Computed values

- Au2O3 [Fdd2], +1.6% uniaxial strain along [001]: GGA-PBEsol electron band mass 0.93 m0
- elpasolite Cs2AgSbCl6, +1.8% shear strain between [110] and [001]: BLYP (remark: doubtful) electron band mass 0.37 m0